DFT results

[PBEsol ΔSCF on HSE06 geometries] a-Al2O3 on a-SiO2, O atom (bonded to 2 Si at 1.58 to 1.62 Å with an angle of 137°; 0.8 Å into the amorphous SiO2 from the interface) in a stack (remark: atoms' shifts narrowly missed their lab check; one small model of the interface; includes this model's interface dipole): core-level O 1s binding-energy shift (relative to the mean line inside the amorphous Al2O3) = 1.60 eV, initial-state part of the O 1s shift (relative to the mean line inside the amorphous Al2O3) = 1.05 eV, final-state (screening) part of the O 1s shift (relative to the mean line inside the amorphous Al2O3) = 0.55 eV
[DFT (PBEsol)] Sn segregated at the Σ3 (112)[1-10] symmetric tilt grain boundary in fcc Rh, area per solute atom of 0.71 nm² (remark: only its sign in r2SCAN was checked against measurements): Rice-Wang change in the work of separation per solute atom (negative if embrittling) (solute left where the cleavage finds it) = -0.60 eV
[ωB97M(2)//PBE0-D3(BJ)] gas-phase reaction YCp2(OH) → YCp2 + OH (remark: not checked against measurements): bond dissociation enthalpy at 298 K = 525.5 kJ/mol
[DFT (PBEsol)] orthorhombic Pca2₁ Hf0.5Zr0.5O2, (111) film, +3% biaxial strain, one Hf16Zr16O64 SQS, lowest-barrier unconstrained switching path found, 32 f.u. (remark: not checked against measurements): switching barrier = 20.0 meV per formula unit
[HISS] a Si dangling bond (backed by three Si) near the interface of SiO2 on Si(001), 0.8 Å into the Si from interface 2 (remark: one site in one model; one charge is only metastable; the same calculation in HSE06 failed its lab check): transition level above valence band of Si (+1/0) = -0.03 eV
[r2SCAN-D4//ωB97X-D3(BJ)] gas-phase ligand exchange Cu(iPr-amd) + Al(CH3)3 → Cu(CH3) + Al(iPr-amd)(CH3)2, iPr-amd: N,N'-diisopropylacetamidinate (remark: not checked against measurements): reaction enthalpy at 298 K = -133.2 kJ/mol
[r2SCAN+rVV10] a free-standing (011) film of 8 cation layers cut from polar orthorhombic (Pca21) Hf0.5Zr0.5O2, polar axis c, Hf and Zr in alternate planes, with 2 H2O taken up on each face and 1 × (H⁺ taken off on the positive face and H⁺ added on the negative face) per 37 Å² cell (remark: not checked against measurements; rough, as the bare film leaves this phase): energy change from the bare film (per cell, taking up H2O, negative if favorable) = -5.913 eV
[r2SCAN+rVV10] rutile TiO2 with 2 Ti replaced by Ga and 2 interstitial hydrogen in a supercell of 8 formula units, lowest-energy configuration found, relaxed to zero stress, space group P1, parent rutile axes with a ≤ b (remark: not checked against measurements; undoped rutile TiO2 comes out much too soft; includes local shifts around the defects): mean polar displacement of Ti along a = 0.041 Å, mean polar displacement of Ti along b = 0.022 Å, mean polar displacement of Ti along c = 0.035 Å, ionic polarization from formal charges = 7.4 μC/cm²
[PBE0-D3(BJ)] gas-phase reaction IrCp(CO)(py) → IrCp(py) + CO, py: pyridine (remark: not checked against measurements): bond dissociation enthalpy at 298 K = 137.8 kJ/mol, reaction entropy at 298 K and 1 bar = 132 J/(mol K)
[r2SCAN ΔSCF on r2SCAN+rVV10 geometries] O-covered Ir(111) (0.25 ML, fcc sites, 2×2), surface O atom (bonded to 3 Ir, and to Al of the adsorbate; 0.1 Å above the adsorbate-free surface's top heavy atom) beside intact adsorbed AlEt3, 0.98 nm⁻² coverage (remark: its lab check passed, but had no case like this; at best metastable, as a reacted form is lower): core-level O 1s binding energy (from the Fermi level, calibrated to one measured line) = 530.57 eV
[r2SCAN + Boltzmann transport with a constant mean free path] BaAu2In2 (space group Pnma, no. 62), relaxed using the r2SCAN functional, b the shortest axis and c the longest (remark: this method missed its lab check; so anisotropic that a polycrystal's value can lie far from the mean): apparent carrier density from the size of the mean Hall coefficient at 295 K = 1.87 ×10²² cm⁻³, Hall mobility at 295 K per nm of mean free path = 1.67 cm²/(V s)
[RPBE//r2SCAN+rVV10] bare TiN(100) surface, inhibitor layer of pyridine (bound by pyridine → C5H4N* + ½ H2), A = 1.78 nm² per cell (remark: r2SCAN+rVV10 missed its lab check on layers' densities and losses; its electronic state is in doubt): reaction energy per added molecule (from 0 to 0.6 per nm²) = 0.19 eV, reaction energy per added molecule (from 0.6 to 1.1 per nm²) = 0.14 eV, reaction energy per added molecule (from 1.1 to 1.7 per nm²) = 0.60 eV, reaction energy per added molecule (from 1.7 to 2.2 per nm²) = 0.39 eV, reaction energy per added molecule (from 2.2 to 2.8 per nm²) = 0.44 eV, reaction energy per added molecule (from 2.8 to 3.4 per nm²) = 0.74 eV
[optB88-vdW//rev-vdW-DF2] the reaction MoCp(CO)2(NO)(g) + 5 O2(g) → Mo(s) + 6 CO2(g) + CO(g) + 5/2 H2(g) + 1/2 N2(g) (remark: this method missed its lab check, putting depositions too far uphill): electronic reaction energy = -20.63 eV, reaction free energy with each gas at 1 bar (200 °C) = -23.24 eV, reaction free energy with each gas at 1 bar (300 °C) = -23.70 eV, reaction free energy with each gas at 1 bar (400 °C) = -24.17 eV
[r2SCAN+rVV10] wz-Al0.75Sc0.25N with Hf and compensating vacancies on 6.25% and 2.08% of the cation lattice sites, respectively, (0001) film, 0% biaxial strain, one Al32Sc12Hf3N48 SQS (remark: this method missed its lab check): electromechanical coupling kt² = 20.3 %
[DLPNO-CCSD(T)/CBS//B3LYP-D4 plus ωB97M-V/SMD solvation with no outer waters] formation of [Zr(C3H2O4)(OH)2(H2O)3] and H2O from [Zr(OH)4(H2O)2] and C3H4O4 in aqueous solution, ligand, in any protonation state: malonate (remark: not checked against measurements, and ωB97M-V/SMD's mean absolute error on binding constants is 8.1 log units): log10 of the equilibrium constant at 25 °C = 9.1
[LDA on rescaled PBEsol geometries] Al3Sc(111) surface, L12 structure, unreconstructed (remark: not checked against measurements): surface energy = 1.50 J/m2
[B2GP-PLYP-D3(BJ)//ωB97X-D3(BJ)] dissociative electron attachment to gas-phase RhHCl yielding H⁻ and RhCl (remark: not checked against measurements): thermochemical threshold energy at 0 K = 1.94 eV
[HSE06 on r2SCAN geometries] amorphous In-Ga-Zn oxide (In:Ga:Zn = 1:2:1), H atom (of a hydroxyl; nearest O at 1.006 and 1.55 Å; its O has Ga at 1.86 Å (which has 5 O), In at 2.14 Å (6 O), In at 2.61 Å (4 O)) at interstitial H (charge -1; as a hydroxyl; nearest metals Ga at 2.3 Å, In at 2.4 Å, Ga at 2.6 Å, Zn at 2.6 Å and In at 2.6 Å) (remark: such values missed their lab check, which had only other elements; a learned potential made the glass; metals trap two of the electrons, and in HSE06 such forms are almost never as stable as charge +1; includes a lasting rearrangement of the glass): quadrupole coupling C_Q of ²H = 0.172 MHz, field-gradient asymmetry η = 0.07
[r2SCAN-D4//ωB97X-D3(BJ)] the gas-phase dissociative electron attachment e⁻ + Ta(OH) → Ta + OH⁻ (remark: not checked against measurements; includes a large, rough spin-orbit shift; an atom's spin-orbit lowering may be too small): thermochemical threshold energy at 0 K = 3.15 eV
[PBE0-D3(BJ)] gas-phase reaction Li(OiPr) → Li(OH) + propene (remark: not checked against measurements): reaction enthalpy at 298 K = 73.9 kJ/mol, reaction entropy at 298 K and 1 bar = 154 J/(mol K)
[ωB97M-V//ωB97X-D3(BJ)] the gas-phase dissociation GeHMe2 → GeMe2 + H (remark: not checked against measurements; a structure keeps a stray imaginary mode): bond dissociation energy at 0 K = 2.22 eV
[LAK on r2SCAN geometries] amorphous oxide with a metal composition of In:Ga:Zn = 1:3:2, O atom (neighbours Zn at 1.93 Å (which has 4 O), Zn at 2.05 Å (4 O), In at 2.07 Å (4 O), Zn at 2.39 Å (5 O); 2.74 Å from the defect) at interstitial H (charge 0; as H on metal; nearest metals In at 2.2 Å, Ga at 2.7 Å, Ga at 2.9 Å, Zn at 3.0 Å and Zn at 3.0 Å) (remark: a learned potential made the glass; this form is never the stable one in HSE06): net s spin on the atom (in its PAW sphere) = 0.001 electrons, net p spin on the atom (in its PAW sphere) = 0.066 electrons
[HSE06 hybrid DFT] HfSiO4 (space group I41/amd), F on O's site next to a vacancy of Hf, in its lowest form at each charge (remark: not checked against measurements): relaxation volume (charge -3, Fermi level at the valence band top) = 10.3 Å³, relaxation volume (charge -3, Fermi level at the conduction band bottom) = -1.6 Å³, slope of the formation energy with tensile biaxial strain in the (001) plane (charge -3, Fermi level at the valence band top) = -123 meV/%, slope of the formation energy with tensile strain under uniaxial stress along [100] (charge -3, Fermi level at the valence band top, minimum over orientations) = -66 meV/%, slope of the formation energy with tensile strain under uniaxial stress along [100] (charge -3, Fermi level at the valence band top, maximum over orientations) = -51 meV/%
[r2SCAN meta-GGA] amorphous gallium zinc oxide with an atomic Ga:Zn ratio of 5:1, Ga atom (bonded to 5 O at 1.86 to 2.07 Å), pristine, quenched model 2 (remark: such values missed their lab check; a learned potential made the glass): quadrupole coupling C_Q of ⁷¹Ga = -17.3 MHz, field-gradient asymmetry η = 0.83